| Compound | Space group | Case | Theory | Energy relative to the unstrained cell [meV/atom] | Mean in-plane stress, positive in tension [GPa] |
|---|---|---|---|---|---|
| MoRu6 | C2/m | -2.4% biaxial strain in the (001) plane | SevenNet-l3i5 (machine-learned potential) | 19.71 | -9.595 |